Calculated properties

Formula, System, Functional, Remark, "Surface energy per unit area (mean of both faces, relative to the crystal and free HF at 0 K) [J/m^2]", Energy with respect to the bulk monoclinic (P21/c) phase and isolated HF at 0 K [meV per cation], Bulk energy of the parent phase with respect to monoclinic P21/c bulk [meV per cation]
a free-standing (011) film of 8 cation layers cut from polar orthorhombic (Pca21) ZrO2, "polar axis c, with 1 × (F⁻ added on the positive face and H⁺ added on the negative face) per 38 Å² cell", r²SCAN on r²SCAN+rVV10 geometries, not checked against measurements, 1.0, 343.9, 50.0